The initial uptake of MoO2Cl2 with no inhibitor on bare Mo(110) vs. GaN(0001), surface Ga atoms ¾ OH-capped and ¼ H2O-capped (under 10 Pa of precursor) was studied in transition-state theory on r²SCAN+rVV10 (no better than guessing on published processes) (remark: this method missed its lab check on sticking probabilities; first steps on ideal surfaces, not a film's selectivity; the limits are for a further step that takes 1 s or no time; the slab has a lower form; this approach missed its lab check on selectivity; uptake on GaN may be too low; uptake on Mo(110) may be too high), where its lower bound on log10 of the ratio of uptake rates, Mo(110) to GaN, at 250 °C equals 0.2, its lower bound on log10 of the ratio of uptake rates, Mo(110) to GaN, at 400 °C equals 1.3, its lower bound on log10 of the ratio of uptake rates, Mo(110) to GaN, at 550 °C equals 2.3, its upper limit of the log10 uptake-rate ratio Mo(110)/GaN at 250 °C equals 1.3, its upper limit of the log10 uptake-rate ratio Mo(110)/GaN at 400 °C equals 2.5 and its upper limit of the log10 uptake-rate ratio Mo(110)/GaN at 550 °C equals 3.3.